First-principles data

Within PBE, ZrCrCN in #160 (5 GPa) is found to have a DOS near EF (about ±0.2 eV) of 0.510 states/eV per atom, a ⟨vF⟩ of 3.210 10⁵ m/s, a spin polarization near the Fermi level of 51.90 % and a maximum site-projected spin moment of 2.297 Bohr magnetons.
LaIn3Si2 in P6/mmm was studied in r²SCAN, where its DOS near EF (about ±0.2 eV) equals 0.538 states/eV per atom.
rocksalt HfN in #225 (under biaxial strain of +2.4% in the (001) plane, other dimensions fixed) was studied in PBEsol, where its DOS near EF (about ±0.2 eV) equals 0.311 states/eV per atom, its ⟨vF⟩ equals 10.56 10⁵ m/s, its strain energy equals 27.63 meV/atom and its half-trace of the in-plane stress tensor (compression negative) equals 15.50 GPa.
Within r²SCAN, intermetallic Li4NiHg2Sn in #160 (under uniaxial strain of -0.8% in the [0001] direction) is found to have a DOS near EF (about ±0.2 eV) of 0.317 states/eV per atom, a strain energy of 0.425 meV/atom and a σ_uniaxial (tensile > 0) of -0.649 GPa.
Sb in #229 was studied in r²SCAN, where its DOS near EF (about ±0.2 eV) equals 0.591 states/eV per atom and its ⟨vF⟩ equals 14.82 10⁵ m/s.
A freestanding sheet of tantalum sulfide (TaS2) (under an in-plane biaxial strain of +4%) was studied in PBE, where its DOS near EF (about ±0.2 eV) equals 0.856 states/eV per atom, its strain energy equals 47.07 meV/atom and its average in-plane stress σ2D (+ tensile, − compressive) equals 5.384 N/m.
Within LDA (VWN), intermetallic NiCuAl in #107 is found to have a DOS near EF (about ±0.2 eV) of 0.439 states/eV per atom and a ⟨vF⟩ of 6.645 10⁵ m/s.
Within r²SCAN, NaMoSO in R3m (-1% biaxial strain in the (0001) plane) is found to have a DOS near EF (about ±0.2 eV) of 0.379 states/eV per atom, a ⟨vF⟩ of 4.723 10⁵ m/s, a strain energy of 1.970 meV/atom and a half-trace of the in-plane stress tensor (compression negative) of -2.275 GPa.
palladium nickel platinum silicide (Pd2Ni2PtSi3) in #6 was studied in WC, where its DOS near EF (about ±0.2 eV) equals 0.460 states/eV per atom.
Within PBE, potassium tantalum niobium sulfide (K2TaNbS6) in #123 (remark: doubtful) is found to have a DOS near EF (about ±0.2 eV) of 0.325 states/eV per atom.
Within LDA+SOC, Cu3Mg2CdSb4 in P-42m is found to have a DOS near EF (about ±0.2 eV) of 0.400 states/eV per atom.
Within r²SCAN+rVV10, TiS2 in P-3m1 is found to have a DOS near EF (about ±0.2 eV) of 0.108 states/eV per atom.